{"formula": "MoCl5 adsorbed on amorphous HfO2 with 6.7 F per nm²", "case": "molecular adsorption, coverage 0.84 nm⁻²", "xc": "r²SCAN+rVV10", "remark": "partly dissociated, with a bond stretched by over 18%; one small patch, and a learned potential made the glass; the surface is metastable, as it has a lower form; a bond of the surface opens", "deformation energy of the substrate [eV]": 7.11, "E_def(adsorbate) [eV]": 2.22, "E_int between the deformed adsorbate and surface [eV]": -11.18, "nonlocal dispersion component of E_ads [eV]": -0.61, "change in zero-point energy upon adsorption [eV]": 0.04, "highest adsorbate harmonic frequency [cm⁻¹]": 907}
{"formula": "trisilylamine adsorbed on Si(100)-(2×1), with one F on each dimer atom", "case": "molecular adsorption, coverage 0.85 nm⁻²", "xc": "r²SCAN+rVV10", "remark": "at best metastable, as a reacted form is lower in r2SCAN+rVV10", "deformation energy of the substrate [eV]": 0.04, "E_def(adsorbate) [eV]": 0.05, "E_int between the deformed adsorbate and surface [eV]": -0.61, "nonlocal dispersion component of E_ads [eV]": -0.32}